Calculated properties

| Formula | Symmetry | System | Functional | Average electron effective mass [m_e] |
|---|---|---|---|---|
| Ba3SrTa2O9 | P-3m1 | - | DFT-PBEsol | 0.66 |
| SrAl2ZrO6 | P4/mmm | - | PBE+U | 0.60 |
| cubic sodium molybdate | - | - | LAK | 4.78 |
| Ba3Sn2TiO9 | P4/mmm | (100) biaxial strain, ε = -1.6% | DFT-r2SCAN | 0.73 |